We ran r2SCAN meta-GGA on an O atom (bonded to 1 In, 1 Ga and 2 Zn; 3.80 Å from the defect) at an O vacancy holding one H (charge +1; as H on metal; the missing O was bonded to 3 Ga; nearest metals Ga at 1.6 Å, Ga at 2.1 Å, Ga at 2.7 Å, Ga at 2.8 Å and In at 3.3 Å) in a-InGaZnO4 (cooling rate 3 K/ps) (remark: such values missed their lab check; a learned potential made the glass; includes a lasting rearrangement of the glass; the sign means little, as η is near 1) and found that its ¹⁷O quadrupole coupling C_Q (eQV_zz/h) is -3.02 MHz and its electric field gradient asymmetry parameter is 0.93.